Ba2BiLaO6 [C2/m], neutral Va_O, O-rich | DFT-r2SCAN | defect formation energy: 2.93 eV